Calculated properties

PBE run on Zr2SnGeO8 (I-42m) (remark: doubtful: the cell and its end members may not have kept one structure) finished: energy of mixing from Zr3GeO8 and Sn3GeO8 in the I-42m structure = 19.43 meV/atom